Calculated properties

tetragonal BeAg2GeS4 (I-4, tetragonal) was studied in a photodiode's simulation (drift-diffusion, with HSE06's gap and carriers and r2SCAN's spectrum) (remark: for evenly absorbed light, since the calculation absorbs none), where its bandwidth (BW) as a photodiode equals 6.74 GHz and its photocurrent density at saturation equals 2376.5 A/cm².

Within a photodiode's simulation (drift-diffusion, with HSE06's gap and carriers and r2SCAN+rVV10's spectrum), cubic ScCoTe (F-43m, cubic) (remark: for evenly absorbed light, since the calculation absorbs none) is found to have a bandwidth (BW) as a photodiode of 9.74 GHz and a photocurrent density at saturation of 2022.5 A/cm².

LuScO3 (P63cm) was studied in a photodiode's simulation (drift-diffusion, with HSE06's gap and AMSET on r2SCAN's bands), where its bandwidth (BW) as a photodiode equals 2.40 GHz, its bandwidth × quantum efficiency equals 2.40 GHz, its photocurrent density at saturation equals 270.0 A/cm² and its QE (λ = 193 nm) equals 100 %.

Within a photodiode's simulation (drift-diffusion, with HSE06's gap and AMSET on r2SCAN's bands), monoclinic NbRbCl6 (C2/c, monoclinic) is found to have a bandwidth (BW) as a photodiode of 0.05 GHz, a bandwidth × quantum efficiency of 0.05 GHz, a photocurrent density at saturation of 2.3 A/cm² and a QE (λ = 355 nm) of 100 %.